At the PET-OMat-S (machine-learned potential) level, orthorhombic Y2Pt2In (Immm) (remark: without LO-TO splitting) shows a maximum zone-center phonon frequency (no LO-TO splitting) of 176 1/cm.

When unstrained HfS2 (P-3m1) is measured, the band gap is 1.96 eV (indirect). At the HSE06+D3(BJ) level, hexagonal hafnium(IV) sulfide (HfS2) (P6_3/mmc) (fixed TiS2 cell) shows a calculated energy gap of 0.56 eV.

According to r2SCAN, Sr4AuZn3 (Pmm2) (-1% biaxial strain in the (001) plane) has a length of lattice vector a of 4.528 angstrom, a unit-cell edge length b of 4.533 angstrom, a c-axis lattice parameter of 11.93 angstrom, a density ρ of 5.042 g/cc, a nearest-neighbor distance averaged over all atoms of 2.975 angstrom and a minimum first-shell coordination distance d_min of Au of 2.686 angstrom.

Experimentally, GaAs0.25Sb0.75 (alloy, F-43m) has a band gap of 0.68 eV (polycrystal, 300 K, optical). According to HSE06, tetragonal ordered GaAs0.25Sb0.75 (I-42m) has a calculated energy gap of 0.78 eV.